Simulation summary

Formula & Symmetry & Case & Theory & Remark & Result \\
\hline
Sr2AuIn7 & #99 & point defect In_Sr⁰ (next to 4 Au and 12 In), 30-atom cell & DFT (r2SCAN) & - & average DOS within approximately ±0.4 eV of the Fermi level 0.308 states/eV per atom \\
Pt3Al & #127 & point defect Co_Al, 1 in 8 & DFT (r2SCAN) & - & average DOS within approximately ±0.4 eV of the Fermi level 0.593 states/eV per atom; spin polarization near EF -7.54 %; highest spin magnetic moment among all atomic sites 2.396 μ_B \\
Sc4Pd2Al & #166 & point defect Al_i⁰, 28-atom cell & v2-sregTM & - & average DOS within approximately ±0.4 eV of the Fermi level 0.797 states/eV per atom \\
eta2-AlCu & - & point defect Sn_Cu (site 3 of 3), 1 in 15 & DFT (r2SCAN) & - & average DOS within approximately ±0.4 eV of the Fermi level 0.233 states/eV per atom \\
CaScGa & #129 & - & vdW-DF-cx & - & average DOS within approximately ±0.4 eV of the Fermi level 0.686 states/eV per atom \\
OsO2Br2 & #69 & - & rev-vdW-DF2 & doubtful: it relaxed to a cell whose proportions differ from the given one's by over 8% & average DOS within approximately ±0.4 eV of the Fermi level 0.700 states/eV per atom \\
Cu2RhTi2Al & #139 & - & DFT (r2SCAN) & - & average DOS within approximately ±0.4 eV of the Fermi level 0.786 states/eV per atom \\
In3AsSb2 & Cmc21 & - & OFR2 & - & average DOS within approximately ±0.4 eV of the Fermi level 0.352 states/eV per atom \\